DFT results

With DFT-PBEsol, we obtain for the D0a TiCu3(100) surface (4.3-Å-thick slab) a surface energy per unit area of 1.85 J m-2.
Calculations on the (101) surface of IrAuSn4 [P4/mmm] (3.8 Å film) with hybrid DFT (HSE06) yield a calculated bandgap of 0.00 eV.
Calculations on Mo at the Si position (Mo_Si) (12-fold site) in C49 titanium disilicide (with 12.5% molybdenum) with DFT (r2SCAN) yield a mean density of states in a window of roughly ±0.4 eV centred on E_F of 0.434 states/eV per atom.
With rSCAN, we obtain for ZnPbSe2 [P4/mmm] an optical reflectance for 589 nm light of 55.56 %, an absorption index k at 589 nm of 3.102, a n(193 nm) of 1.112 and an absorption index k at 193 nm of 1.724.
Calculations on FeCo3Ni12 [P4/mmm] with DFT (r2SCAN) yield a mean density of states in a window of roughly ±0.4 eV centred on E_F of 0.967 states/eV per atom, a spin polarisation of the electronic states near the Fermi level of -71.53 % and a maximum spin magnetic moment on a single atom of 3.186 μB.
With DFT (LDA), we obtain for In3Ga3Al2P2As6 [C2] (remark: doubtful: it includes the strain energy of another functional's geometry) a mixing enthalpy with respect to Pmm2 In3AlPAs3 and Pmm2 Ga3AlPAs3 of 5.039 meV per atom.
With DFT-PBEsol, we obtain for Ca2MgRh3 [P6_3/mmc] a B_0 of 100 GPa.
Calculations on the ordered Ge0.25Si0.75(110) surface [I-42d] (H-passivated thin film, t = 15.5 Å) with HSEsol+SOC yield an ionization potential of 4.88 eV.
Calculations on the tetragonal silver tantalate(101) surface (8.0-Å-thick slab) with hybrid DFT (HSE06) yield a calculated E_g (direct) of 3.880 eV.
Calculations on a neutral missing Ni atom (V_Ni) (site 2 of 3) in SrLa2Ni9 [R-3m] (36-atom host supercell) with BEEF-vdW (remark: doubtful: the average over energy may be far from the value at the Fermi level itself, and can even change the other way) yield a mean density of states in a window of roughly ±0.4 eV centred on E_F of 0.954 states/eV per atom.
Calculations on the Nb4RhPt3(110) surface [P4/mmm] (3.9-Å-thick slab) with hybrid DFT (HSE06) yield a mean density of states in a window of roughly ±0.2 eV centred on E_F of 0.811 states/eV per atom.
With hybrid DFT (HSE06), we obtain for Sc4SbS3 [P6_3/mmc] a mean density of states in a window of roughly ±0.4 eV centred on E_F of 0.396 states/eV per atom.
Calculations on LiSr4Bi3O12 [Im-3m] with optB88-vdW (remark: doubtful: it includes the strain energy of another functional's geometry) yield a ΔH_f of -1.91 eV/atom.
With hybrid DFT (HSE06), we obtain for Ti2FePdSb2 [I-42d] a cell volume per atom of 17.8 Å³ per atom.
With hybrid DFT (HSE06), we obtain for the Cd2HgTe3(100) surface [Imm2] (9.2-Å-thick slab) a calculated E_g (direct) of 1.829 eV.
With DFT-PBEsol, we obtain for Ba3SrCd4Sb4Br4 [Pm] a mixing enthalpy with respect to R-3m SrCdSbBr and R-3m BaCdSbBr of -0.500 meV per atom.
With r2SCAN+D3(BJ), we obtain for a sheet of ZrTeS4 [P2/m] (2 layers) (remark: doubtful) a m_e* of 0.44 m0.
Calculations on a neutral H interstitial in Cs2RuCl2Br4 [I4/mmm] (36-atom cell) with DFT (r2SCAN) yield a mean density of states in a window of roughly ±0.4 eV centred on E_F of 0.324 states/eV per atom, a spin polarisation of the electronic states near the Fermi level of -94.25 %, a net spin magnetization integrated over the cell of 7 μB and a maximum spin magnetic moment on a single atom of 1.505 μB.
Calculations on the InNiSb(110) surface [F-43m] (8.7-Å-thick slab) with DFT (r2SCAN) yield an electron work function of 4.44 eV.
Calculations on neutral interstitial Sr (Sr_i) in ordered Ba0.75Sr0.25Au [Im-3m] (relative to the pure elements, supercell of 32 atoms) with hybrid DFT (HSE06) (remark: doubtful: it includes the strain energy of another functional's geometry) yield a formation energy E_f of 2.93 eV.
Calculations on a 2D sheet of InSbSe3 [Cmc2_1] (1-layer slab) with rVV10 yield an energy of cleavage of 0.37 J m-2.
With MS-B86bl, we obtain for a neutral missing Sb atom (V_Sb) (next to 2 Sn and 2 Zn) in ZnGaSnSb3 [Imm2] (30-atom host supercell) a mean density of states in a window of roughly ±0.4 eV centred on E_F of 0.198 states/eV per atom.
Calculations on neutral interstitial Se (Se_i) in ordered WSe1.5Te0.5 [Pmm2] (24-atom host supercell) with r2SCAN+rVV10 yield a greatest distance moved by any host atom of 1.980 Å.
Calculations on SnCdSe2 [P4/mmm] with MACE-MPA-0 (machine-learned potential) yield a cell volume per atom of 25.6 Å³ per atom.
Calculations on CaLa2Ni2 [Cmmm] with MACE-MPA-0 (machine-learned potential) yield a cell volume per atom of 26.6 Å³ per atom.
Calculations on FeIr6Pt [P4/mmm] with DFT (r2SCAN) yield a mean density of states in a window of roughly ±0.4 eV centred on E_F of 1.037 states/eV per atom, a spin polarisation of the electronic states near the Fermi level of 14.44 % and a maximum spin magnetic moment on a single atom of 3.202 μB.
Calculations on the Cr8N(100) surface [P4_2/mnm] (16.5-Å-thick slab) with hybrid DFT (HSE06) yield an electron work function of 4.76 eV.
Calculations on the V5MoMn4(101) surface [P4/mmm] (5.6-Å-thick slab) with hybrid DFT (HSE06) yield a calculated bandgap of 0.00 eV.
With DFT-PBEsol, we obtain for Cu at the Ag position (Cu_Ag) in SrAgO2 [P4/mmm] (on 1 of 8 sublattice sites) a substitution energy E_sub of -0.89 eV.
With DFT (r2SCAN), we obtain for Hf substituting for Ta in Ta4Mo5 [I4/mmm] (1 in 12) a cell parameter a of 9.682 Å, a cell parameter along the c axis of 3.205 Å, a ⟨d⟩ from the doped site to its 14 NNs of 3.012 Å and a relative variation of the volume per atom of 0.556 %.
With HSE12s, we obtain for SrPdGa4 [Cmcm] a calculated bandgap of 0.00 eV.
Calculations on a neutral missing Se atom (V_Se) (site 6 of 10) in Nb4WSe10 [Cm] (45-atom host supercell) with rVV10 (remark: doubtful: it relaxed to a cell whose proportions differ from the given one's by over 8%) yield a mean density of states in a window of roughly ±0.4 eV centred on E_F of 0.621 states/eV per atom.